Computed values

formula; space group; system; functional; remark; result
amorphous InGaZnO_x (In/Ga/Zn molar ratio 5/1/3); -; "In atom (bonded to 5 O; 3.76 Å from the defect) at interstitial H (charge -1; as H on metal; nearest metals In at 1.8 Å, In at 2.3 Å, In at 2.4 Å, Zn at 2.7 Å and In at 3.4 Å)"; HSE06 on r2SCAN geometries; "such values missed their lab check, which had only other elements; a learned potential made the glass; usually not the lowest form at this charge; includes a lasting rearrangement of the glass; the sign means little, as η is near 1"; ¹¹⁵In quadrupolar coupling constant C_Q 259 MHz
clean TiN(100); -; "surface Ti atom (bonded to 5 N, and to O of the adsorbate; 0.1 Å below the adsorbate-free surface's top heavy atom; one of 2 alike) beside intact adsorbed acetylacetone (enol), areal coverage of 0.86 per square nanometer"; PBEsol ΔSCF on r2SCAN+rVV10 geometries; "its lab check passed, but had no case like this; its calibration, in a metal, may not carry over"; Ti 2p3/2 XPS peak position on a Fermi-referenced binding-energy scale calibrated with one measured line 455.00 eV
reaction Zn(CF3)2(g) → Zn(CF3)(g) + CF3(g); -; -; r2SCAN-D4//ωB97X-D3(BJ); not checked against measurements; bond strength (BDE, 0 K) 2.81 eV
Al7BN8; Cm; Ru on B's site, an ordered alloy; HSE06; "less sure for a partly filled d or f shell; the host's gap may be too narrow"; "ε(+/2+) − E_v 0.61 eV; E_c − ε(+/2+) 4.44 eV; ε(0/+) − E_v 2.23 eV; E_c − ε(0/+) 2.83 eV; ε(-/0) − E_v 2.80 eV; E_c − ε(-/0) 2.25 eV"
GaN; -; N vacancy next to substitutional Mg on the Ga site, charge +1, spin 1/2, about Cs symmetry, nucleus: Ga with 3 N at 1.89 to 1.90 Å, with the most spin, mean of 2 alike; DD-PBE0 on HSE06 geometries; this charge is never the stable one; "⁶⁹Ga quadrupole coupling constant 78.9 MHz; local spin population from Voronoi analysis 0.177 electrons"
Ru; -; Pt-vacancy complex, most stable configuration on the diffusion path; RPBE; "a rival form or path lies close; the same calculation in PBEsol missed its lab check"; relaxation volume ΔV_rel -2.4 Å³
amorphous In-Ga-Zn oxide (In:Ga:Zn = 3:1:2); -; "In atom (with a share of the trapped electrons; neighbours O at 2.08, 2.11, 2.24 and 2.27 Å; nearest metal In at 2.81 Å; 5.21 Å from the defect) at interstitial H (charge -1; as a hydroxyl; nearest metals In at 2.6 Å, In at 2.6 Å, Ga at 2.7 Å, Zn at 2.8 Å and In at 3.1 Å)"; r2SCAN ΔSCF; "not checked against measurements; a learned potential made the glass; it may ionize in a larger cell; metals trap two of the electrons, and in HSE06 such forms are almost never as stable as charge +1; without the cell's charged background, about 0.2 eV higher per unit of positive charge"; In 3d core-level shift (CLS) from the mean In binding energy in the pristine film -0.25 eV
cluster of 4 Ni atoms on the clean β-Mo2N(001) surface; -; unreacted with the surface; r2SCAN+rVV10; "this method missed its lab check; the slab's magnetism may be an artefact"; energy of the heaped or upright form less the flat-lying form 1.40 eV